Calculated properties

Calculations on rhombohedral CuAg7 (R-3m) (biaxially strained by -2% in the (0001) plane) with DFT-PBEsol yield a calculated band gap of 0.0 eV. As measured, unstrained BeSe (F-43m) has a band gap of 4.2 eV. With DFT-PBEsol, we obtain for zinc blende beryllium selenide (F-43m) (-3% (111) biaxial strain, out-of-plane dimension fixed) a calculated band gap of 2.2 eV.